compound, symmetry, case, theory, remark, result
La2Ti2O5Se2, C2/m, electrons, r²SCAN + SOC, "The undoped crystal's own electrons and holes change the coefficient by 10 μV/K or more up to 10¹⁹ per cm³ at 900 K, and the second set's often at heavier doping and lower temperature too. Those values hang on the gap, and on giving electrons and holes the same relaxation time. r2SCAN usually makes a gap too narrow. HSE06 gives these bands a gap of 1.50 eV", S at carrier concentration 1e+18 cm⁻³ and T = 600 K -628 μV/K; S at carrier concentration 1e+19 cm⁻³ and T = 600 K -436 μV/K; S at carrier concentration 1e+20 cm⁻³ and T = 600 K -244 μV/K; S at carrier concentration 1e+21 cm⁻³ and T = 600 K -92 μV/K
hexagonal tungsten monohydride, P63/mmc, holes, r²SCAN + SOC, "The undoped crystal's own electrons and holes change the coefficient by 10 μV/K or more up to 10²¹ per cm³ at 300 K, up to 10²¹ at 600 K and up to 10²¹ at 900 K, and the second set's often at heavier doping and lower temperature too. Those values hang on the overlap, and on giving electrons and holes the same relaxation time. r2SCAN can close a real gap", S at carrier concentration 1e+18 cm⁻³ and T = 600 K 2 μV/K; S at carrier concentration 1e+19 cm⁻³ and T = 600 K 2 μV/K; S at carrier concentration 1e+20 cm⁻³ and T = 600 K 2 μV/K; S at carrier concentration 1e+21 cm⁻³ and T = 600 K 5 μV/K
pyrite-type SiN2, -, holes, HSE06 + SOC, -, S at carrier concentration 1e+18 cm⁻³ and T = 600 K 731 μV/K; S at carrier concentration 1e+19 cm⁻³ and T = 600 K 532 μV/K; S at carrier concentration 1e+20 cm⁻³ and T = 600 K 335 μV/K; S at carrier concentration 1e+21 cm⁻³ and T = 600 K 145 μV/K
monoclinic SrSnSiS4, P21/m, electrons, r²SCAN + SOC, -, S at carrier concentration 1e+18 cm⁻³ and T = 600 K -647 μV/K; S at carrier concentration 1e+19 cm⁻³ and T = 600 K -448 μV/K; S at carrier concentration 1e+20 cm⁻³ and T = 600 K -250 μV/K; S at carrier concentration 1e+21 cm⁻³ and T = 600 K -60 μV/K
Ta2O5, Pbam, holes, r²SCAN + SOC, "The holes are so heavy that they may hop rather than move in bands, which the calculation assumes", S at carrier concentration 1e+18 cm⁻³ and T = 600 K 797 μV/K; S at carrier concentration 1e+19 cm⁻³ and T = 600 K 599 μV/K; S at carrier concentration 1e+20 cm⁻³ and T = 600 K 401 μV/K; S at carrier concentration 1e+21 cm⁻³ and T = 600 K 206 μV/K
rhombohedral Zn2ScSbO6, R3, holes, r²SCAN + SOC, -, S at carrier concentration 1e+18 cm⁻³ and T = 600 K 827 μV/K; S at carrier concentration 1e+19 cm⁻³ and T = 600 K 629 μV/K; S at carrier concentration 1e+20 cm⁻³ and T = 600 K 430 μV/K; S at carrier concentration 1e+21 cm⁻³ and T = 600 K 234 μV/K
SrAs, P-62m, electrons, r²SCAN + SOC, "The undoped crystal's own electrons and holes change the coefficient by 10 μV/K or more up to 10¹⁹ per cm³ at 600 K and up to 10¹⁹ at 900 K, and the second set's often at heavier doping and lower temperature too. Those values hang on the gap, and on giving electrons and holes the same relaxation time. r2SCAN usually makes a gap too narrow. HSE06 gives these bands a gap of 0.55 eV", S at carrier concentration 1e+18 cm⁻³ and T = 600 K -238 μV/K; S at carrier concentration 1e+19 cm⁻³ and T = 600 K -296 μV/K; S at carrier concentration 1e+20 cm⁻³ and T = 600 K -154 μV/K; S at carrier concentration 1e+21 cm⁻³ and T = 600 K -68 μV/K
BaZn2Sb2, Pnma, holes, HSE06 + SOC, -, S at carrier concentration 1e+18 cm⁻³ and T = 600 K -48 μV/K; S at carrier concentration 1e+19 cm⁻³ and T = 600 K 14 μV/K; S at carrier concentration 1e+20 cm⁻³ and T = 600 K 110 μV/K
trigonal Bi4GeTe6S, P-3m1, holes, HSE06 + SOC, -, S at carrier concentration 1e+18 cm⁻³ and T = 600 K -18 μV/K; S at carrier concentration 1e+19 cm⁻³ and T = 600 K 99 μV/K; S at carrier concentration 1e+20 cm⁻³ and T = 600 K 144 μV/K; S at carrier concentration 1e+21 cm⁻³ and T = 600 K 41 μV/K
monoclinic tin hexathiohypodiphosphate, Pc, holes, HSE06 + SOC, -, S at carrier concentration 1e+18 cm⁻³ and T = 600 K 714 μV/K; S at carrier concentration 1e+19 cm⁻³ and T = 600 K 516 μV/K; S at carrier concentration 1e+20 cm⁻³ and T = 600 K 319 μV/K; S at carrier concentration 1e+21 cm⁻³ and T = 600 K 132 μV/K
tetragonal AgCd2AlSe4 (silver cadmium aluminum selenide), I-42m, electrons, r²SCAN + SOC, -, S at carrier concentration 1e+18 cm⁻³ and T = 600 K -331 μV/K; S at carrier concentration 1e+19 cm⁻³ and T = 600 K -152 μV/K; S at carrier concentration 1e+20 cm⁻³ and T = 600 K -47 μV/K
monoclinic Na2Sn(C2O4)2, C2/c, electrons, HSE06 + SOC, -, S at carrier concentration 1e+18 cm⁻³ and T = 600 K -748 μV/K; S at carrier concentration 1e+19 cm⁻³ and T = 600 K -550 μV/K; S at carrier concentration 1e+20 cm⁻³ and T = 600 K -352 μV/K; S at carrier concentration 1e+21 cm⁻³ and T = 600 K -157 μV/K
orthorhombic Ag2GeTeS2, Imm2, holes, HSE06 + SOC, -, S at carrier concentration 1e+18 cm⁻³ and T = 600 K 535 μV/K; S at carrier concentration 1e+19 cm⁻³ and T = 600 K 340 μV/K; S at carrier concentration 1e+20 cm⁻³ and T = 600 K 165 μV/K; S at carrier concentration 1e+21 cm⁻³ and T = 600 K 65 μV/K
Rb2ThF6, P-62m, holes, r²SCAN + SOC, "The holes are so heavy that they may hop rather than move in bands, which the calculation assumes", S at carrier concentration 1e+18 cm⁻³ and T = 600 K 862 μV/K; S at carrier concentration 1e+19 cm⁻³ and T = 600 K 663 μV/K; S at carrier concentration 1e+20 cm⁻³ and T = 600 K 465 μV/K; S at carrier concentration 1e+21 cm⁻³ and T = 600 K 269 μV/K
trigonal Y2AlF9 (yttrium aluminum fluoride), P-3m1, electrons, HSE06 + SOC, -, S at carrier concentration 1e+18 cm⁻³ and T = 600 K -526 μV/K; S at carrier concentration 1e+19 cm⁻³ and T = 600 K -330 μV/K; S at carrier concentration 1e+20 cm⁻³ and T = 600 K -150 μV/K
rhombohedral silver(I) orthoborate, R-3c, electrons, HSE06 + SOC, -, S at carrier concentration 1e+18 cm⁻³ and T = 600 K -515 μV/K; S at carrier concentration 1e+19 cm⁻³ and T = 600 K -318 μV/K; S at carrier concentration 1e+20 cm⁻³ and T = 600 K -140 μV/K